First-principles data

Calculations on FeTiAsO6 (P-31c, no. 163) with r2SCAN+U yield a mean atoms-in-molecules (AIM) charge on Fe of 2.02 e, a mean atoms-in-molecules (AIM) charge on Ti of 2.39 e, a mean atoms-in-molecules (AIM) charge on As of 2.89 e and a mean atoms-in-molecules (AIM) charge on O of -1.22 e.

With r2SCAN meta-GGA, we obtain for Ba3Mg7Ge4 (C2/m, no. 12) a mean atoms-in-molecules (AIM) charge on Ba of 1.11 e, a mean atoms-in-molecules (AIM) charge on Mg of 1.06 e and a mean atoms-in-molecules (AIM) charge on Ge of -2.68 e.

With r2SCAN meta-GGA, we obtain for TaNb2W2Mo4 (C2/m) a mean atoms-in-molecules (AIM) charge on Ta of 0.35 e, a mean atoms-in-molecules (AIM) charge on Nb of 0.43 e, a mean atoms-in-molecules (AIM) charge on W of -0.32 e and a mean atoms-in-molecules (AIM) charge on Mo of -0.14 e.

Calculations on LaMgIrSi2 (I-4m2, no. 119) with r2SCAN meta-GGA yield a mean atoms-in-molecules (AIM) charge on La of 1.48 e, a mean atoms-in-molecules (AIM) charge on Mg of 1.59 e, a mean atoms-in-molecules (AIM) charge on Ir of -1.65 e and a mean atoms-in-molecules (AIM) charge on Si of -0.71 e.

With r2SCAN+rVV10, we obtain for C8H7NO3 (Pc, no. 7) a mean atoms-in-molecules (AIM) charge on C of 0.43 e, a mean atoms-in-molecules (AIM) charge on H of 0.23 e, a mean atoms-in-molecules (AIM) charge on O of -1.25 e and a mean atoms-in-molecules (AIM) charge on N of -1.36 e.

With r2SCAN meta-GGA, we obtain for LiLa3SiS7 (P63, no. 173) a mean atoms-in-molecules (AIM) charge on Li of 0.89 e, a mean atoms-in-molecules (AIM) charge on La of 1.96 e, a mean atoms-in-molecules (AIM) charge on Si of 2.72 e and a mean atoms-in-molecules (AIM) charge on S of -1.35 e.

Calculations on YPdAs (P63mc) with r2SCAN meta-GGA yield a mean atoms-in-molecules (AIM) charge on Y of 1.80 e, a mean atoms-in-molecules (AIM) charge on Pd of -0.79 e and a mean atoms-in-molecules (AIM) charge on As of -1.01 e.

With r2SCAN meta-GGA, we obtain for V13Mo2 (P-1) a mean atoms-in-molecules (AIM) charge on V of 0.17 e and a mean atoms-in-molecules (AIM) charge on Mo of -1.07 e.